Computed values

double perovskite La<sub>2</sub>NiPtO<sub>6</sub> was studied in MACE-MPA-0 (machine-learned potential), where its volume per atom equals 12.9 Å3/atom.
Mg2ZrO4 in C2/m was studied in r2SCAN+rVV10, where its volume per atom equals 12.8 Å3/atom.